Formula, Case, Method, Remark, Fermi level position above the In0.5Ga0.5P VBM where the stable charge state changes between +2 and +1 [eV], E_CBM(In0.5Ga0.5P) − ε(+2/+1) [eV]
an As vacancy near the interface of pseudomorphic In0.5Ga0.5P on GaAs(001), "7.7 Å into the GaAs from interface 1, at a site bonded to 4 Ga", HSE06, one site in one model; one charge is only metastable; this method missed its lab check, 0.12, 1.64